compound, functional, descent barrier [eV], log10 of the islands per cm², seed left bare at 1 ML [%], atoms swapped into the seed [%]
"Ag/Ag(100) at −2% strain, 290 K and 3 ML/s", VASP (PBE), 0.560, 12.74, 30.7, 0.0